Q: What does DFT-PBE give for an ultrathin sheet of Sn<sub>2</sub>SiGeSe<sub>8</sub>?
A: The a is 7.449 Å, the unit-cell edge length b is 12.92 Å, the mean distance to the closest neighbouring atom is 2.568 Å, the vertical distance between the top and bottom atoms is 3.137 Å, the shortest center-to-vertex distance in the Sn coordination polyhedron is 2.707 Å and the d<sub>max</sub> from Sn to its first coordination shell is 2.724 Å.

Q: What does PET-OMat-S (machine-learned potential) give for Nb<sub>2</sub>Hf<sub>3</sub>N<sub>5</sub> (R-3m)?
A: The VRH shear modulus G is 122.2 GPa, the Young's modulus E in the Hill approximation is 317.3 GPa, the c<sub>11</sub> is 418.0 GPa, the c<sub>12</sub> is 164.1 GPa, the c<sub>13</sub> is 208.1 GPa and the c<sub>33</sub> is 364.1 GPa.